Computed values

monoclinic Al5 Ga1 Zr6 (space group C2/m); PBE (remark: doubtful: it includes the strain energy of another functional's geometry); ΔE_f -0.45 eV atom⁻¹